Calculated properties

At the DD-r2SCAN level, the V_Ga-F_i complex in wurtzite GaN (P6_3mc) (net magnetization 1 μB (q = -1), 0 μB (q = -2)) (remark: such barriers missed their lab check, and real ones can be far lower) shows a classical electron capture barrier at charge -1 from the configuration coordinate diagram of 0.20 eV, a Marcus electron-capture barrier, q = -1 of 0.21 eV and a Marcus barrier for hole capture in charge state -2 of 0.96 eV.
At the r2SCAN+rVV10 level, the band of the C-H stretch of CH2 bonded to C and N (the higher in wavenumber of 2 such; one mode per cell) at the reacting site before the step O-Hf(NEtMe)(OH)2* + H2O → O-Hf(OH)3* + HNEtMe (earlier: Hf(NEtMe)4 binds at O-H and loses NEtMe as HNEtMe, then H2O replaces the grafted group's NEtMe with OH, releasing HNEtMe (twice)) on low-cristobalite SiO2(101) (single-silanol coverage: 4.9 nm⁻²) (1.6 nm² per periodic cell) shows an average length of the stretching bonds of 1.094 Å and a Cartesian force constant of the bonded pair projected onto the bond axis of 29.2 eV/Å².